Calculated properties

tetragonal titanium niobium oxide (TiNbO<sub>4</sub>) [I-4m2] / HSE03 / calculated band gap 0.00 eV
ZnGeTi2O6 [R3] / PBEsol+U / calculated band gap 1.75 eV
hexagonal ordered Hg<sub>0.5</sub>Zn<sub>0.5</sub>S [P6<sub>3</sub>mc], +2.4% [11-20] uniaxial strain / WC / calculated band gap 0.45 eV
orthorhombic ordered Cd<sub>0.5</sub>Zn<sub>0.5</sub>SnO<sub>2</sub> [Imm2] / HSE06@PBE / calculated band gap 1.30 eV
Se1 Te1 W1, 2D sheet, +1% in-plane biaxial strain / PW91 / calculated band gap 1.39 eV
monoclinic ordered MgGe<sub>0.5</sub>Si<sub>0.5</sub>O<sub>3</sub> [Cc], (010) in-plane biaxial strain of +1.2% / HSE06@PBE / calculated band gap 5.20 eV
tetragonal Br2 Cs1 I1 Pb1 [P4/mmm], (100) in-plane biaxial strain of +1.6% / LDA / calculated band gap 1.28 eV
TiBiMn2O6 [R3] / GGA-PBE / calculated band gap 0.00 eV